LuIrBe (Imm2) / r²SCAN / magnetic moment per atom 0.00 μ_B/atom
SmOsAl4Ge2 (R-3m) / r²SCAN (remark: 4f moments left out) / magnetic moment per atom 0.00 μ_B/atom